Calculated properties

| crystal | case | method | restoring force on Mo at 138.38 fs [eV/Å] | restoring force on Mo at 174.38 fs [eV/Å] | restoring force on Mo at 216.38 fs [eV/Å] |
|---|---|---|---|---|---|
| clean (110) surface of molybdenum | recoil ejection of Mo from the surface, 0.84 nm² cell at 0 K, one run after an energy transfer of 8.041 eV knocks the outermost Mo outward along the normal, initially 10 Mo–Mo bonds to the surface | r2SCAN molecular dynamics | 0.91 | 0.48 | 0.24 |